Compound & Symmetry & Functional & Remark & Result \\
\hline
C$_{13}$H$_{13}$ClO$_{5}$ & C2 & r²SCAN+rVV10 & - & H–O nearest-neighbor distance 0.97 Å; C–H nearest-neighbor distance 1.08 Å; C–O nearest-neighbor distance 1.24 Å; NN C–C separation 1.34 Å; C–Cl nearest-neighbor distance 1.82 Å \\
BaAuCmSe$_{3}$ & Cmcm & r²SCAN+rVV10 & - & E_above_hull 0.0 meV per atom; cohesion energy 4.75 eV per atom; crystallographic density D$_{x}$ 8.39 g/cm3; total moment μ$_{tot}$ 0.00 μB per formula unit; formation enthalpy with spin-orbit coupling -1.685 eV per atom \\
Mn$_{2}$AgGeTe$_{4}$ & I$\bar{4}$2m & r²SCAN+rVV10 & - & silver 4d occupation number per atom 9.9; normalized first moment of the occupied Ag 4d projected density of states about E$_{F}$ -4.37 eV; manganese 3d occupation number per atom 5.4; normalized first moment of the occupied Mn 3d projected density of states about E$_{F}$ -3.76 eV; germanium 4s occupation number per atom 1.7; normalized first moment of the occupied Ge 4s projected density of states about E$_{F}$ -8.58 eV \\
Cu2ZnGa & Pmmn & DFT-r2SCAN & metallic, and in good metals electrons carry most of the heat & ratio of bulk modulus to shear modulus 2.31; longitudinal speed of sound 4.90 km s⁻¹; transverse sound velocity 2.56 km s⁻¹; average acoustic velocity 2.87 km s⁻¹; Debye temp. 365 K; glass limit of κ$_{lat}$ 1.0 W/(m·K) \\